DFT results

r²SCAN+rVV10 run on rutile IrO₂(100)/cubic ZrRh₃(110) junction finished: work of separation = 3.54 J/m², shortest distance across = 2.00 Å, contact potential = 2.32 eV